triclinic Cu2Mo2S5 (space group P-1, No. 2) | r2SCAN+rVV10 | density 5.17 g/cm³ | energy above competing phases 27 meV/atom | cohesive energy 4.67 eV/atom | states at Fermi level 0.08 per eV per atom
monoclinic Ta7BiP (space group C2/m, No. 12) | r2SCAN+rVV10 | density 15.22 g/cm³ | energy above competing phases 26 meV/atom | cohesive energy 7.44 eV/atom | states at Fermi level 0.62 per eV per atom
NiMoCl6 (space group R-3) | r2SCAN+U+rVV10 | density 3.61 g/cm³ | energy above competing phases 59 meV/atom
cubic LiV2S4 (space group F-43m, No. 216) | r2SCAN+rVV10 | density 3.22 g/cm³ | energy above competing phases 53 meV/atom | cohesive energy 4.60 eV/atom
orthorhombic Sc2Ag3Ge3 (space group Pmmn, No. 59) | DFT (r2SCAN) | density 7.19 g/cm³ | energy above competing phases 48 meV/atom | cohesive energy 3.94 eV/atom | states at Fermi level 0.39 per eV per atom
Ti2SeS2 (space group P21/m) | r2SCAN+rVV10 | density 4.33 g/cm³ | energy above competing phases 17 meV/atom | cohesive energy 5.29 eV/atom | states at Fermi level 0.21 per eV per atom
orthorhombic LuScAl2O6 (space group Pmc21, No. 26) | DFT (r2SCAN) | density 6.39 g/cm³ | energy above competing phases 31 meV/atom | cohesive energy 6.84 eV/atom
hexagonal MnFe6 (space group P-6m2, No. 187) | DFT (r2SCAN) | density 7.45 g/cm³ | energy above competing phases 145 meV/atom | cohesive energy 4.31 eV/atom | states at Fermi level 0.48 per eV per atom
tetragonal SrCuIn5 (space group P4mm, No. 99) | DFT (r2SCAN) | density 6.71 g/cm³ | energy above competing phases 13 meV/atom | cohesive energy 2.83 eV/atom | states at Fermi level 0.28 per eV per atom
tetragonal Hf2SnO6 (space group P42/mnm, No. 136) | r2SCAN+rVV10 | density 8.54 g/cm³ | energy above competing phases 57 meV/atom | cohesive energy 6.94 eV/atom
trigonal ScNbO3 (space group P-3m1, No. 164) | DFT (r2SCAN) | density 5.73 g/cm³ | energy above competing phases 227 meV/atom | cohesive energy 6.82 eV/atom | states at Fermi level 0.07 per eV per atom
W3SiN5 (space group R3m) | DFT (r2SCAN) | density 11.69 g/cm³ | energy above competing phases 154 meV/atom | cohesive energy 6.43 eV/atom | states at Fermi level 0.16 per eV per atom
InMoO3 (space group P-1) | r2SCAN+U | density 6.65 g/cm³ | energy above competing phases 92 meV/atom
rhombohedral MgZnScAlSe5 (space group R3m, No. 160) | optB86b-vdW | density 4.22 g/cm³ | energy above competing phases 100 meV/atom
Li3Fe2(PO4)3 (space group P21/c) | r2SCAN+U | density 3.12 g/cm³ | energy above competing phases -6 meV/atom
CaMnNbN3 (space group Cc) | DFT (r2SCAN) | density 4.35 g/cm³ | energy above competing phases 20 meV/atom | cohesive energy 5.46 eV/atom